DFT results

DFT (r2SCAN) run on CuBe2GaSe4 [I-42m], at 300 K finished: lattice thermal conductivity along the a axis within a single 100 nm grain = 7.8 W m-1 K-1, b-axis κph within one 100 nm crystallite = 7.8 W m-1 K-1, intragrain lattice thermal conductivity along c for a grain size of 100 nm = 5.3 W m-1 K-1
DFT (r2SCAN) run on barium calcium aluminum oxide (BaCaAl₄O₈) [Imm2], 600 K finished: lattice thermal conductivity along the a axis within a single 100 nm grain = 2.2 W m-1 K-1, b-axis κph within one 100 nm crystallite = 2.4 W m-1 K-1, intragrain lattice thermal conductivity along c for a grain size of 100 nm = 2.2 W m-1 K-1
r2SCAN+U+rVV10 run on vanadium chloride (VCl₃) [P-1], 300 K finished: lattice thermal conductivity along the a axis within a single 100 nm grain = 4.2 W m-1 K-1, b-axis κph within one 100 nm crystallite = 4.1 W m-1 K-1, intragrain lattice thermal conductivity along c for a grain size of 100 nm = 1.6 W m-1 K-1
r2SCAN+rVV10 run on Ta2Te3 [C2/m], at 600 K (remark: metallic, and in good metals electrons carry most of the heat; by r2SCAN, their part is 3.4 W/(m K) at 300 K; the lattice part leaves out scattering by electrons, so may be too high) finished: lattice thermal conductivity along the a axis within a single 100 nm grain = 0.29 W m-1 K-1, b-axis κph within one 100 nm crystallite = 3.0 W m-1 K-1, intragrain lattice thermal conductivity along c for a grain size of 100 nm = 1.2 W m-1 K-1
DFT (r2SCAN) run on Sr₂Cu(PO₄)₂ [C2/m], 300 K finished: lattice thermal conductivity along the a axis within a single 100 nm grain = 2.3 W m-1 K-1, b-axis κph within one 100 nm crystallite = 2.9 W m-1 K-1, intragrain lattice thermal conductivity along c for a grain size of 100 nm = 2.0 W m-1 K-1
r2SCAN+rVV10 run on Ni3P2Se8 [P-3m1], at 600 K finished: lattice thermal conductivity along the a axis within a single 100 nm grain = 0.81 W m-1 K-1, b-axis κph within one 100 nm crystallite = 0.81 W m-1 K-1, intragrain lattice thermal conductivity along c for a grain size of 100 nm = 0.59 W m-1 K-1
DFT (r2SCAN) run on platinum selenide (PtSe) [P4₂/mmc], 600 K finished: lattice thermal conductivity along the a axis within a single 100 nm grain = 9.6 W m-1 K-1, b-axis κph within one 100 nm crystallite = 9.6 W m-1 K-1, intragrain lattice thermal conductivity along c for a grain size of 100 nm = 8.7 W m-1 K-1
r2SCAN+rVV10 run on calcium copper vanadium telluride (CaCuVTe₃) [P2₁/m], 300 K finished: lattice thermal conductivity along the a axis within a single 100 nm grain = 0.66 W m-1 K-1, b-axis κph within one 100 nm crystallite = 1.5 W m-1 K-1, intragrain lattice thermal conductivity along c for a grain size of 100 nm = 0.59 W m-1 K-1
r2SCAN+rVV10 run on MgGa₂Se₂S₂ [R-3m], 600 K finished: lattice thermal conductivity along the a axis within a single 100 nm grain = 6.0 W m-1 K-1, b-axis κph within one 100 nm crystallite = 6.0 W m-1 K-1, intragrain lattice thermal conductivity along c for a grain size of 100 nm = 0.59 W m-1 K-1
DFT (r2SCAN) run on LiGdP4O12 [C2/c], at 600 K finished: lattice thermal conductivity along the a axis within a single 100 nm grain = 1.6 W m-1 K-1, b-axis κph within one 100 nm crystallite = 1.6 W m-1 K-1, intragrain lattice thermal conductivity along c for a grain size of 100 nm = 1.3 W m-1 K-1
DFT (r2SCAN) run on Rb₂LiLa(BO₃)₂ [P2₁/c], 300 K finished: lattice thermal conductivity along the a axis within a single 100 nm grain = 0.80 W m-1 K-1, b-axis κph within one 100 nm crystallite = 0.84 W m-1 K-1, intragrain lattice thermal conductivity along c for a grain size of 100 nm = 0.97 W m-1 K-1
DFT (r2SCAN) run on Sm₂O₂(CN₂) [P-3m1], 300 K finished: lattice thermal conductivity along the a axis within a single 100 nm grain = 7.5 W m-1 K-1, b-axis κph within one 100 nm crystallite = 7.5 W m-1 K-1, intragrain lattice thermal conductivity along c for a grain size of 100 nm = 3.7 W m-1 K-1
DFT (r2SCAN) run on paradamite (Zn₂(AsO₄)(OH)), 300 K finished: lattice thermal conductivity along the a axis within a single 100 nm grain = 2.2 W m-1 K-1, b-axis κph within one 100 nm crystallite = 2.7 W m-1 K-1, intragrain lattice thermal conductivity along c for a grain size of 100 nm = 2.0 W m-1 K-1
r2SCAN+rVV10 run on CsSmSiS4 [P212121], at 300 K finished: lattice thermal conductivity along the a axis within a single 100 nm grain = 0.76 W m-1 K-1, b-axis κph within one 100 nm crystallite = 1.3 W m-1 K-1, intragrain lattice thermal conductivity along c for a grain size of 100 nm = 0.42 W m-1 K-1
DFT (r2SCAN) run on Ba₂ScHO₃ [I4mm], 300 K finished: lattice thermal conductivity along the a axis within a single 100 nm grain = 3.9 W m-1 K-1, b-axis κph within one 100 nm crystallite = 3.9 W m-1 K-1, intragrain lattice thermal conductivity along c for a grain size of 100 nm = 1.6 W m-1 K-1
r2SCAN+rVV10 run on AgCuIn2Te2Se2 [C2], at 300 K finished: lattice thermal conductivity along the a axis within a single 100 nm grain = 1.2 W m-1 K-1, b-axis κph within one 100 nm crystallite = 1.0 W m-1 K-1, intragrain lattice thermal conductivity along c for a grain size of 100 nm = 1.3 W m-1 K-1